According to r2SCAN+rVV10, C16H8F4N2 (C2/c) has a ΔE(VB1–VB2) of 0.00 eV.
At the r2SCAN level, ScSeO<sub>4</sub> (Pc, monoclinic) shows a ΔE(VB1–VB2) of 0.00 eV.
At the r2SCAN+rVV10 level, HfBa<sub>2</sub>Se<sub>4</sub> (I4/mmm, tetragonal) shows a ΔE(VB1–VB2) of 0.03 eV.
At the r2SCAN level, CsY(SeO3)2 (Pa-3) shows a ΔE(VB1–VB2) of 0.32 eV.
According to r2SCAN, KRbTeO<sub>3</sub> (P-3, trigonal) has a ΔE(VB1–VB2) of 0.04 eV.
At the r2SCAN level, V<sub>2</sub>AgNaO<sub>4</sub>F<sub>4</sub> (P2/c, monoclinic) shows a ΔE(VB1–VB2) of 0.00 eV.
According to r2SCAN+rVV10, C17H15NO4 (P1) has a ΔE(VB1–VB2) of 0.03 eV.
At the r2SCAN+rVV10 level, CsTlThCl6 (P-31c) shows a ΔE(VB1–VB2) of 0.21 eV.
At the r2SCAN+rVV10 level, Ba4Nd2Cd3Se10 (Cmc21) shows a ΔE(VB1–VB2) of 0.00 eV.
According to r2SCAN+rVV10, AlTe (R3m) has a ΔE(VB1–VB2) of 1.09 eV.
At the r2SCAN level, V<sub>2</sub>RbIO<sub>8</sub> (C2/m, monoclinic) shows a ΔE(VB1–VB2) of 1.19 eV.
According to r2SCAN+rVV10, C10H16ClN (P21) has a ΔE(VB1–VB2) of 0.04 eV.
At the r2SCAN+rVV10 level, SnBaTl<sub>2</sub>Se<sub>4</sub> (I-42m, tetragonal) shows a ΔE(VB1–VB2) of 1.07 eV.
At the r2SCAN level, PtP2O7 (P21/c) shows a ΔE(VB1–VB2) of 0.12 eV.
According to r2SCAN+rVV10, Bi<sub>3</sub>Al<sub>2</sub>Rb<sub>3</sub> (Cmcm, orthorhombic) has a ΔE(VB1–VB2) of 0.32 eV.
At the r2SCAN+rVV10 level, Cd<sub>2</sub>Ge<sub>2</sub>As<sub>3</sub>P (C2, monoclinic) shows a ΔE(VB1–VB2) of 0.15 eV.
According to r2SCAN, Be<sub>2</sub>ZnF<sub>6</sub> (C2/c, monoclinic) has a ΔE(VB1–VB2) of 0.00 eV.
At the r2SCAN+rVV10 level, Pb<sub>2</sub>CaS<sub>3</sub> (Immm, orthorhombic) shows a ΔE(VB1–VB2) of 0.79 eV.
At the r2SCAN level, Cs<sub>2</sub>Sr<sub>2</sub>C<sub>3</sub>O<sub>9</sub> (I2<sub>1</sub>3, cubic) shows a ΔE(VB1–VB2) of 0.00 eV.
At the r2SCAN level, Ag<sub>2</sub>HfP<sub>2</sub>O<sub>8</sub> (P-3, trigonal) shows a ΔE(VB1–VB2) of 0.00 eV.
According to r2SCAN+rVV10, PrCsGeI<sub>6</sub> (P312, trigonal) has a ΔE(VB1–VB2) of 0.49 eV.
According to r2SCAN, TaLiF<sub>6</sub> (R-3, rhombohedral) has a ΔE(VB1–VB2) of 0.00 eV.
At the r2SCAN+rVV10 level, Ta3SeBr4Cl3 (P3m1) shows a ΔE(VB1–VB2) of 0.01 eV.
At the r2SCAN+rVV10 level, In<sub>2</sub>LiS<sub>3</sub>I (Cm, monoclinic) shows a ΔE(VB1–VB2) of 0.29 eV.